## tetragonal Ir₂LiTi (space group #123)
r2SCAN meta-GGA results
ΔHf: -0.70 eV per atom